According to HSE06 on r²SCAN+rVV10 geometries, a free-standing (100) slab of monoclinic (P21/c) ZrO2 with 6 cation layers (with 1 HCl taken up on each face per 28 Å² cell) (remark: not checked against measurements; sensitive to the arrangement of H; the k-mesh can miss a band edge) has a mean IE of the two faces of 9.00 eV, an EA (average of both surfaces) of 4.14 eV and a computed energy band gap (counting any surface states) of 4.86 eV. According to HSE06 on r²SCAN+rVV10 geometries, a free-standing (-101) film of 7 cation layers cut from monoclinic (P21/c) Hf0.5Zr0.5O2 (Hf and Zr in alternate planes, bare) (remark: not checked against measurements; the k-mesh can miss a band edge) has a mean IE of the two faces of 7.44 eV, an EA (average of both surfaces) of 1.85 eV and a computed energy band gap (counting any surface states) of 5.59 eV. According to r²SCAN+rVV10, a free-standing (110) slab of monoclinic (P21/c) HfO2 with 8 cation layers (with 5 H2O taken up on each face per 38 Å² cell) (remark: not checked against measurements; some molecules are loosely bound and turn easily; sensitive to the arrangement of H; the k-mesh can miss a band edge) has a mean IE of the two faces of 6.74 eV, an EA (average of both surfaces) of 1.96 eV and a computed energy band gap (counting any surface states) of 4.77 eV.